Calculated properties

the P-for-Sc substitution at the coincidence-type interphase boundary between (111)-oriented Al3Sc and (0001)-oriented Ru (substituting on the most compressed Sc site, one solute atom per 0.87 nm², matched at 3:13 surface cells, rotated by 16.1°, Ru strained by 2.7% and 2.7%) was studied in r2SCAN (remark: not checked against measurements; an idealized interface, with no sites tried inside the Ru), where its bulk-to-segregation-site energy difference for the solute, substitutional in bulk Al3Sc as reference (negative = exothermic segregation) equals -1.77 eV.

Within rev-vdW-DF2, Cu replacing Al at the coincidence-site interface joining the (111) face of Al3Sc to a graphene bilayer (one solute atom per 0.87 nm², matched at 3:16 surface cells, rotated by 30°, graphene strained by 1.8% and 1.8%) (remark: not checked against measurements; an idealized interface, with no sites tried inside the graphene) is found to have an energy change on moving the solute from a substitutional site in bulk Al3Sc to the most stable segregation site of 0.46 eV.

magnesium atom in place of scandium at the Σ5 [001](310) symmetric tilt grain boundary in L12 Al3Sc (substituting for Sc 3.7 Å from the boundary plane, one solute atom per 1.06 nm²) was studied in r2SCAN (remark: not checked against measurements), where its bulk-to-segregation-site energy difference for the solute, substitutional in bulk Al3Sc as reference (negative = exothermic segregation) equals -0.23 eV.

Within r2SCAN, W on the Sc site at the coincidence interface between Al3Sc(111) and N-terminated TaN(0001) in the WC structure (substituting on the most open Sc site, one solute atom per 0.87 nm², matched at 1:4 surface cells, rotated by 0°, TaN strained by -1.6% and -1.6%) (remark: not checked against measurements; an idealized interface, with no sites tried inside the TaN) is found to have a bulk-to-segregation-site energy difference for the solute, substitutional in bulk Al3Sc as reference (negative = exothermic segregation) of -0.43 eV.